Calculated properties

Task: estimate the optB86b-vdW result for the AbA BcB AbA polytype of 3-layer WSe2 (bottom-up stacking notation, uppercase anions) (remark: not checked against measurements).
Answer: valence band maximum relative to the vacuum above -5.067 eV and conduction band minimum relative to the vacuum above -3.870 eV